DFT results

HSE run on ordered BaN3Br0.5Cl0.5 (Pm, No. 6) finished: calculated band gap = 5.37 eV
HSE run on Mg8Si3GeO16 (Pm) finished: calculated band gap = 6.28 eV
HSE run on NaNiO2 (sodium nickel oxide) (P2/c, No. 13), constrained to the NaMnO2 lattice finished: magnetic moment per atom = 0.00 μB/atom
PET-MAD-S 1.6 (machine-learned potential) run on Al1 Ga1 Hg1 Se3 Te1 (P1, No. 1) finished: bulk modulus B0 = 35 GPa